When electrons in MgSc2O4 in Fd-3m is calculated with HSE06 with spin–orbit coupling, the thermoelectric power at 900 K and a carrier density of 1e+18 cm⁻³ is -685 uV/K, the thermoelectric power at 900 K and a carrier density of 1e+19 cm⁻³ is -487 uV/K, the thermoelectric power at 900 K and a carrier density of 1e+20 cm⁻³ is -292 uV/K and the thermoelectric power at 900 K and a carrier density of 1e+21 cm⁻³ is -124 uV/K.
When orthorhombic Ca<sub>2</sub>Si (at 300 K) is calculated with r2SCAN, the 50% thermal conductivity accumulation frequency at 100 nm grain size is 76 1/cm and the 90% thermal conductivity accumulation frequency at 100 nm grain size is 198 1/cm.
When Ba<sub>2</sub>Cu<sub>2</sub>Cd<sub>2</sub>S<sub>5</sub> in C2/m, no. 12 (at 300 K) is calculated with r2SCAN, the κ<sub>L</sub> along a is 1.1 W/(m·K), the lattice thermal conductivity κ<sub>l</sub> in the b direction is 2.6 W/(m·K) and the κ<sub>lat</sub> (c axis) is 0.93 W/(m·K).
When Cu<sub>2</sub>SO<sub>4</sub> in Fddd, no. 70 is calculated with r²SCAN+rVV10 (remark: without LO-TO splitting), the maximum zone-center phonon frequency (no LO-TO splitting) is 1121 1/cm.
We ran r²SCAN+U on A-site-ordered perovskite LaMn<sub>3</sub>Cr<sub>4</sub>O<sub>12</sub> and found that its closest Mn–O contact distance is 1.93 angstrom, its closest Cr–O contact distance is 1.98 angstrom and its closest La–O contact distance is 2.64 angstrom.
We ran r2SCAN on CeCdAsO in P4/nmm and found that its closest Ce–O contact distance is 2.39 angstrom and its closest Cd–As contact distance is 2.76 angstrom.
When electrons in Mg3PN in P4/mbm is calculated with HSE06 with spin–orbit coupling, the maximum PF/τ at 300 K is 6.9 ×10¹⁰ W/(m K² s), the maximum PF/τ at 600 K is 26 ×10¹⁰ W/(m K² s) and the maximum PF/τ at 900 K is 54 ×10¹⁰ W/(m K² s).
We ran PBEsol with spin–orbit coupling on Lu<sub>4</sub>Ir<sub>7</sub>Ge<sub>6</sub> in Im-3m, no. 229 and found that its electron-phonon resistivity at 300 K is 50.0 micro-ohm cm.
We ran HSE06 with spin–orbit coupling on electrons in ordered AgGaTe<sub>1.5</sub>Se<sub>0.5</sub> in C2, no. 5 and found that its thermoelectric power at 600 K and a carrier density of 1e+18 cm⁻³ is -300 uV/K, its thermoelectric power at 600 K and a carrier density of 1e+19 cm⁻³ is -131 uV/K and its thermoelectric power at 600 K and a carrier density of 1e+20 cm⁻³ is -54 uV/K.
We ran r²SCAN+rVV10 and r²SCAN on Mg2CdTeSe2 in Cmc21 and found that its stiffness matrix element C<sub>44</sub> is 12.9 GPa, its stiffness matrix element C<sub>55</sub> is 12.8 GPa and its stiffness matrix element C<sub>66</sub> is 14.5 GPa.
When the Ba 3d core level of Ba5Ag5Zn2 in C2/m (reference: barium, in space group 229) is calculated with r2SCAN, the binding energy with respect to E<sub>F</sub> is 780.21 eV, the core-level shift is -0.29 eV, the initial-state contribution to the core-level shift is -0.46 eV and the screening contribution to ΔE<sub>B</sub> is 0.17 eV.
We ran r2SCAN on La<sub>3</sub>CuO<sub>6</sub> in P2/m, no. 10 and found that its frequency of the most intense Raman mode is 596 1/cm, its Raman peak area percent (strongest line) is 43, its absolute Raman scattering efficiency of the strongest line is 3100 ×10⁻⁹ per cm per sr, its combined scattering efficiency of all Raman-active modes is 7300 ×10⁻⁹ per cm per sr and its average ion-clamped dielectric constant is 5.30.